DFT results

[hybrid DFT (HSE06)] NbIr in P4/mmm: N(E) within ~0.2 eV of EF = 0.593 states/eV per atom, Fermi-surface average of vF = 8.339 10⁵ m/s
[hybrid DFT (HSE06)] Cd4S3 in R-3m: N(E) within ~0.2 eV of EF = 0.101 states/eV per atom
[SCAN] CaNiSi2 in Cmmm: N(E) within ~0.2 eV of EF = 0.362 states/eV per atom
[rVV10] NbReSTe3 in P3m1: N(E) within ~0.2 eV of EF = 1.040 states/eV per atom
[DFT (r2SCAN)] Co7In in Fm-3m, at 2.5 GPa: N(E) within ~0.2 eV of EF = 0.793 states/eV per atom, spin polarisation in the vicinity of the Fermi level = -66.94 %, highest spin moment of any atom = 1.949 μ_B
[optB86b-vdW] Lu3ZrAs4 in Cmmm: N(E) within ~0.2 eV of EF = 0.247 states/eV per atom
[DFT (r2SCAN)] V2AlC MAX phase, biaxially strained by -2.4% in the (11-20) plane: N(E) within ~0.2 eV of EF = 0.511 states/eV per atom, strain-induced change in total energy = 17.32 meV per atom, mean in-plane stress (negative in compression) = -9.938 GPa
[hybrid DFT (HSE06)] BaPbRhGe2 in I4mm: N(E) within ~0.2 eV of EF = 0.294 states/eV per atom, VRH shear modulus G = 37.10 GPa, polycrystalline Young's modulus (Hill) = 95.80 GPa, elastic constant C11 = 139.6 GPa, elastic constant C12 = 42.90 GPa, elastic constant C13 = 48.46 GPa
[MGGAC] In2AlSe4 in I-4, +0.75% biaxial strain in the (001) plane: N(E) within ~0.2 eV of EF = 0.348 states/eV per atom
[DFT-LDA] Ba2IrNiCd4 in Amm2: N(E) within ~0.2 eV of EF = 0.554 states/eV per atom
[MS-PBEl] Ti6AlPb in P-6m2 (remark: doubtful: the average over energy may be far from the value at the Fermi level itself, and can even change the other way): N(E) within ~0.2 eV of EF = 0.839 states/eV per atom
[DFT (PBEsol)] Al4S4SeTe in C2/m, lattice parameters set to Ga4S4SeTe values: N(E) within ~0.2 eV of EF = 0.207 states/eV per atom